{"formula": "AlCo4CuSe8", "sg": "F-43m, #216", "xc": "PBE0", "theoretical band gap [eV]": 1.79}
{"formula": "W3NbSe8", "sg": "Pmm2, #25", "case": "uniaxial strain ε = -1% along [100]", "xc": "GFN1-xTB (tight binding)", "volume [Å³ per atom]": 18.3}